| Crystal | Space group | Functional | Formation energy [eV per atom] |
|---|---|---|---|
| monoclinic TbVO3 | P21/c, No. 14 | r2SCAN+U | -3.30 |
| monoclinic Ba6IrTe2I3 | C2/m, No. 12 | r2SCAN+rVV10 | -1.58 |
| cubic IrSn2 | Fm-3m, No. 225 | MS2 | -0.32 |
| trigonal TlAgRhF6 | P312, No. 149 | DFT-r2SCAN | -1.71 |
| cubic Sr6Sn2N | Fm-3m, No. 225 | DFT-r2SCAN | -0.76 |
| orthorhombic ZrTi2Cu | Immm, No. 71 | DFT-r2SCAN | 0.01 |
| monoclinic Ba3O2Cl | C2/m, No. 12 | r2SCAN+rVV10 | -2.61 |
| trigonal Ba3BiHf2O9 | P-3m1, No. 164 | DFT-r2SCAN | -3.05 |